Calculated properties

## tetragonal InK₄Br₄Cl in No. 87
HSE06 hybrid DFT results
mass per unit volume: 2.866 g/cm³
average nearest-neighbor distance ⟨d_NN⟩: 3.264 Å
unit cell dimension a: 10.46 Å
unit cell dimension c: 6.629 Å
average distance from Br to its 6 nearest neighbors: 3.327 Å
average distance from Cl to its 6 nearest neighbors: 3.249 Å

## triclinic MoNbHf₄C₂N₄ in No. 1
r2SCAN meta-GGA results
mass per unit volume: 11.94 g/cm³
average nearest-neighbor distance ⟨d_NN⟩: 2.203 Å
unit cell dimension a: 5.375 Å
cell parameter along the b axis: 5.380 Å
unit cell dimension c: 5.460 Å
average distance from N to its 6 nearest neighbors: 2.254 Å

## monoclinic BiAgCuO₃ in No. 7
DFT (PBEsol) results
mass per unit volume: 8.494 g/cm³
average nearest-neighbor distance ⟨d_NN⟩: 2.034 Å
unit cell dimension a: 6.145 Å
cell parameter along the b axis: 5.910 Å
unit cell dimension c: 10.75 Å
interaxial angle β in the conventional cell: 120.9 °

## monoclinic BiCu₂F₈ in No. 12
rev-vdW-DF2 results
mass per unit volume: 5.416 g/cm³
average nearest-neighbor distance ⟨d_NN⟩: 1.932 Å
unit cell dimension a: 9.598 Å
cell parameter along the b axis: 7.147 Å
unit cell dimension c: 4.370 Å
interaxial angle β in the conventional cell: 93.16 °